Q: What does MACE-MPA-0 (machine-learned potential) give for Sc₃SeS₂ [Immm]?
A: The compression modulus is 88 GPa.

Task: estimate the hybrid DFT (HSE06) result for HfNb3 [P4/mmm].
Answer: compression modulus 156 GPa

Task: estimate the DFT-PBEsol result for GaInNAs [Pmn2₁].
Answer: compression modulus 94 GPa

Task: estimate the DFT-PBEsol result for Fe₂RuOsP₈ [C2/m].
Answer: compression modulus 206 GPa

Task: estimate the MACE-MPA-0 (machine-learned potential) result for Al₄RhRu₃ [Pmmm].
Answer: compression modulus 198 GPa

Q: What does PET-OMAD-S+D3(BJ) (machine-learned potential) give for Ca4P2ClBr [P2/m]?
A: The compression modulus is 41 GPa.

Q: What does DFT-PBEsol give for ScFrO₂ [P6₃/mmc]?
A: The compression modulus is 101 GPa.

Q: What does MACE-MPA-0 (machine-learned potential) give for SnCuBa [P6₃/mmc]?
A: The compression modulus is 35 GPa.

Q: What does DFT (r2SCAN) give for W₂TaN₃ [R32]?
A: The compression modulus is 385 GPa.

Q: What does PET-OMAD-S (machine-learned potential) give for InGa3Sb3As [Cm]?
A: The compression modulus is 48 GPa.

Q: What does DFT-PBEsol give for CuSr₂O₂Br [R3̄m]?
A: The compression modulus is 53 GPa.

Q: What does PET-OMat-S (machine-learned potential) give for CuAu₂Mg₃ [Cmmm]?
A: The compression modulus is 74 GPa.